DFT results

When a parallel bilayer of SnSe2 on GaSe in AbbA AbC stacking (sites lettered from the bottom, anions in capitals, strained to a common lattice) is calculated with HSE06-D3(BJ) on r2SCAN+rVV10 geometries (remark: not checked against measurements; sensitive to the layer spacing, which this method didn't relax), the energy relative to AbbA BcA stacking is 114.19 meV per unit cell. We ran HSE06 on r2SCAN geometries on an O atom (bonded to 4 In at 2.16 to 2.23 Å) in amorphous phase of In-Ga-Zn-O with 5:1:3 cation stoichiometry (defect-free, quenched sample 2) (remark: such values missed their lab check; a learned potential made the glass) and found that its quadrupole coupling C_Q of ¹⁷O is 2.53 MHz.